Computed values

Cs3Cr2Cl9 (space group P63/mmc), at 300 K by r²SCAN+U+rVV10 => frequency below which heat is carried in 100 nm grains (50%) 32 cm-1, frequency below which heat is carried in 100 nm grains (90%) 71 cm-1
orthorhombic ordered Mg0.5Hg0.5Se (space group Pmn2_1) by DFT-r2SCAN (remark: signs depend on the cell's orientation) => second-harmonic coefficient (d31) -54.5 pm/V, second-harmonic coefficient (d32) 41.5 pm/V, second-harmonic coefficient (d33) 4.31 pm/V
As2TeSe2 (space group R3m) by r²SCAN+rVV10 and r²SCAN (remark: signs depend on the cell's orientation) => piezoelectric stress coefficient (e15) -0.77 C/m², piezoelectric stress coefficient (e22) 9.41 C/m², piezoelectric stress coefficient (e31) -0.08 C/m², piezoelectric stress coefficient (e33) -0.74 C/m²
double perovskite Nd2MgTiO6, temperature: 600 K by DFT-r2SCAN => frequency below which heat is carried in 100 nm grains (50%) 66 cm-1, frequency below which heat is carried in 100 nm grains (90%) 304 cm-1
AgSbO3 (space group C2/m), at 300 K by DFT-r2SCAN => lattice thermal conductivity 2.7 W/(m K), isotopically pure lattice thermal conductivity 2.7 W/(m K), lattice thermal conductivity in 100 nm grains 2.1 W/(m K), lattice thermal diffusivity 1.2 mm²/s, isochoric heat capacity 2.27 MJ/(m³ K), heat capacity weighted anharmonic linewidth percent of frequency 3.0
scheelite-type CaMoO4 (space group I4_1/a) by DFT-r2SCAN => highest mode slope 2.9 cm-1/GPa, highest mode Gruneisen parameter 0.27, least Gruneisen parameter of modes from 50 cm-1 -0.01, bulk modulus 84 GPa; vs measured: bulk modulus 80 GPa
hexagonal Sm3NiGaS7 (space group P6_3), temperature: 300 K by DFT-r2SCAN => lattice thermal conductivity (a) 1.3 W/(m K), lattice thermal conductivity (b) 1.3 W/(m K), lattice thermal conductivity (c) 2.5 W/(m K)
rhombohedral KPrS2 (space group R-3m) by r²SCAN+rVV10 and r²SCAN => mean longitudinal polar phonon 35 meV
tetragonal BaMgPF (space group P4/nmm), p-type transport by HSE06 + spin-orbit coupling => Seebeck coefficient at 900 K (doping 1e+18 per cm³) 780 μV/K, Seebeck coefficient at 900 K (doping 1e+19 per cm³) 582 μV/K, Seebeck coefficient at 900 K (doping 1e+20 per cm³) 385 μV/K, Seebeck coefficient at 900 K (doping 1e+21 per cm³) 198 μV/K
Li2CaGeO4 (space group I-42m) by DFT-r2SCAN => rms displacement along one axis at 0 K (Li) 0.078 Å, rms displacement along one axis at 0 K (Ca) 0.050 Å, rms displacement along one axis at 0 K (Ge) 0.035 Å, rms displacement along one axis at 0 K (O) 0.057 Å
monoclinic GeSi2S6 (space group C2/c), conduction-band electrons by HSE06 + spin-orbit coupling => highest power factor over relaxation time (300 K) 11 ×10¹⁰ W/(m K² s), highest power factor over relaxation time (600 K) 23 ×10¹⁰ W/(m K² s), highest power factor over relaxation time (900 K) 31 ×10¹⁰ W/(m K² s)
AlTaO4 (space group Pnc2) by DFT-r2SCAN => switching barrier upper bound 86.5 meV/atom, polar well depth upper bound 86.5 meV/atom, non-polar reference's energy above the crystal 86.5 meV/atom